Calculated properties

Cs2Al2SO3 (R-3m), -0.75% biaxial strain in the (0001) plane / MACE-MPA-0 (machine-learned potential) / volume per atom: 20.7 Å³ per atom
trigonal LaYTe3 (P3m1) / SCAN (remark: doubtful: it includes the strain energy of another functional's geometry) / formation enthalpy: -1.52 eV/atom
CrCo3Tl2Se4 (P-4m2) / rev-vdW-DF2 (remark: doubtful) / a-axis lattice constant: 3.854 Å / lattice parameter c: 13.62 Å / D_calc: 7.825 g/cc / mean NN distance: 2.548 Å / d_min(Se–first shell): 2.341 Å / longest Se–neighbour distance in the first coordination sphere: 2.391 Å
trigonal Al3B5Sb8 (P3m1) / r²SCAN+D3(BJ) / D_calc: 5.474 g/cc / mean NN distance: 2.257 Å / a-axis lattice constant: 3.720 Å / lattice parameter c: 28.07 Å / d_avg (Sb site to first-shell neighbours): 2.486 Å
rock-salt BaS (Fm-3m) / revPBE / computed Eg (direct): 2.432 eV [experimental value: smallest direct gap 3.94 eV (NaCl structure, 2 K, at X)]
rock-salt VC (Fm-3m) / GFN1-xTB (tight binding) / bulk elastic modulus: 213 GPa
rhombohedral ordered Ga0.5Al0.5N (R3m), applied [11-20]–[1-100] shear of +4.5% / PBE0@PBE / computed Eg: 4.49 eV
rhombohedral BiAlO3 (R3c) / vdW-DF2 / electron band mass: 0.42 m0
rhombohedral CuAgBrI (R3m) / PBE+D3(BJ) / hole eff. mass (directional harmonic avg.): 0.553 m0
antiperovskite Ti3TlN / HSE (remark: doubtful: the step to a band edge, which was taken from another method's bands, may not hold here) / computed Eg: 0.00 eV
trigonal MoSnTe4 (P3m1) / rev-vdW-DF2 / computed Eg: 0.00 eV
trigonal Sc3YIn2Ga3N9 (P31m) / GGA-PBEsol / volume per atom: 11.2 Å³ per atom